With HISS, we obtain for N on O's site next to interstitial H in InGaZnO4 in P2/m (with its cations ordered, on the O site with 2 Ga + 2 Zn neighbours at a mean 2.03 Å, net spin 1 μB at charge +1 and 0 μB at charge 0, in a metastable form at charge 0) (remark: one charge is never the lowest (negative U); the pair isn't bound at some charges) a configuration-coordinate difference ΔQ between the q = +1 and q = 0 equilibrium geometries of 5.06 amu^½ Å and a maximum ionic displacement between the +1 and 0 charge states of 0.47 Å. Calculations on substitutional Os on the Ge site in tetragonal germanium dioxide (M_tot = 2 μ_B at q = 0, M_tot = 1 μ_B at q = -1) with DFT-HSE06 yield a configuration-coordinate difference ΔQ between the q = 0 and q = -1 equilibrium geometries of 0.79 amu^½ Å and a maximum ionic displacement between the 0 and -1 charge states of 0.04 Å. Calculations on Si on C's site next to a vacancy of C in 4H-SiC in P63mc (on the hexagonal site of C and the quasi-cubic site of C, net spin 0 μB at charge 0 and 1 μB at charge -1) with DFT-r2SCAN yield a configuration-coordinate difference ΔQ between the q = 0 and q = -1 equilibrium geometries of 1.56 amu^½ Å and a maximum ionic displacement between the 0 and -1 charge states of 0.13 Å. With DD-r2SCAN, we obtain for interstitial Fe in sapphire (alumina) (spin magnetic moments of 2 and 3 μB in charge states +2 and +1, respectively, metastable in charge state +2) (remark: a lower electronic state was found) a configuration-coordinate difference ΔQ between the q = +2 and q = +1 equilibrium geometries of 1.25 amu^½ Å and a maximum ionic displacement between the +2 and +1 charge states of 0.13 Å. With DFT-r2SCAN, we obtain for Al on Si's site next to Pt on Si's site in diamond cubic Si in Fd-3m (net spin 1 μB at charge 0 and 0 μB at charge -1) (remark: the spin is unsure) a configuration-coordinate difference ΔQ between the q = 0 and q = -1 equilibrium geometries of 2.39 amu^½ Å and a maximum ionic displacement between the 0 and -1 charge states of 0.13 Å. With DFT-r2SCAN, we obtain for substitutional Be on the Zr site in baddeleyite (zirconia) (spin magnetic moments of 0 and 1 μB in charge states 0 and -1, respectively, metastable in charge state 0) (remark: it has rearranged away from the named sites; the same atoms are lower as another defect; one charge is never the lowest (negative U)) a configuration-coordinate difference ΔQ between the q = 0 and q = -1 equilibrium geometries of 4.10 amu^½ Å and a maximum ionic displacement between the 0 and -1 charge states of 0.57 Å. With DD-r2SCAN, we obtain for substitutional As on the O site in bixbyite indium oxide (M_tot = 1 μ_B at q = +2, M_tot = 0 μ_B at q = +1) (remark: it has rearranged away from the named sites; one charge is never the lowest (negative U)) a configuration-coordinate difference ΔQ between the q = +2 and q = +1 equilibrium geometries of 2.69 amu^½ Å and a maximum ionic displacement between the +2 and +1 charge states of 0.12 Å. With DFT-HSE06, we obtain for substitutional Na on the Ga site in beta-gallium oxide (on Ga bonded to 6 O at 2.00 Å on average, magnetization 0 μB per cell at charge 0 and 1 μB per cell at charge -1) a configuration-coordinate difference ΔQ between the q = 0 and q = -1 equilibrium geometries of 5.46 amu^½ Å and a maximum ionic displacement between the 0 and -1 charge states of 0.76 Å.